{"formula": "Ruddlesden–Popper Ba3O7Sn2", "xc": "r2SCAN", "electron density of states mass [m_e]": 0.39, "effective density of conduction states at 300 K [per cm³]": 6.1e+18, "distance to the next conduction band [eV]": 1.79, "hole mass [m_e]": 3.5, "hole density of states mass [m_e]": 9.9, "effective density of valence states at 300 K [per cm³]": 7.8e+20}